DFT results

AlIn8As9 [Cm], close pair
functional: HSE06
calculated largest gap near EF: 0.657 eV
calculated ε(lowest unoccupied) − ε(highest occupied): 0.657 eV
pair binding energy (negative = bound): -0.004 eV

SrNbNO₂ [#46], Ge incorporated on the N sublattice, 1 in 6
functional: r²SCAN+D3(BJ)
remark: doubtful
M_tot per cell: 0.500 μB
maximum site-projected spin moment: 0.132 μB

V2CO [Cmcm]
functional: PBEsol
calculated energy band gap: 0.0 eV

Ba₂ZnSn [#11], Sb incorporated on the Sn sublattice, 1 in 8
functional: SOGGA11
remark: doubtful: it includes the strain energy of another functional's geometry
substitutional energy: -0.6 eV

Li₂UMo₂O₁₀ [#2], F incorporated on the O sublattice (site 4 of 5), 5% F
functional: r²SCAN50
remark: doubtful
calculated largest gap near EF: 4.628 eV

Ca2ZrO4 [Pbam]
functional: r2SCAN
remark: doubtful
hole eff. mass (directional harmonic avg.): 1.746 mₑ

ZrSe₂Br₂ [#12], S incorporated on the Br sublattice, 1 in 12
functional: RS-DDH
remark: doubtful
calculated largest gap near EF: 1.238 eV
calculated ε(lowest unoccupied) − ε(highest occupied): 1.238 eV

MgPtPd₂ [#123], Ni incorporated on the Pd sublattice, 1 in 16
functional: r2SCAN
substitutional energy: 0.4 eV

SrCaAg [#12], (110)-oriented surface, 4.0 Å film
functional: HISS
DOS near EF (about ±0.2 eV): 0.769 states/eV per atom

Hg3ZnS4, (010) film, about 8 Å thick (on the ordered crystal's own axes)
functional: BEEF-vdW
valence band maximum below the vacuum level: 6.0 eV

HfZr₃Al₂C₂ [#156], Ge incorporated on the C sublattice (next to 6 Zr), 1 in 8
functional: BEEF-vdW
DOS near EF (about ±0.4 eV): 0.414 states/eV per atom

Ti5MoCu2 [I4/mmm], (100) surface, 4.4 Å film
functional: PBEsol
DOS near EF (about ±0.2 eV): 1.441 states/eV per atom

Ba₈Sr₆Ir [#148]
functional: PET-OMAD-S (machine-learned potential)
remark: without LO-TO splitting
maximum zone-center phonon frequency (no LO-TO splitting): 114 cm^-1

CBiO₃ [#166], 2D form, 1 layer
functional: rVV10
E_vac − E_CBM: 3.3 eV

FeCo₃Pt [#11], (010)-oriented surface, 5.4 Å film
functional: EV93
net magnetization: 1.8 μB/atom

MgScZnIn [F-43m], (110) surface, 7.2 Å film
functional: PBEsol
DOS near EF (about ±0.2 eV): 0.609 states/eV per atom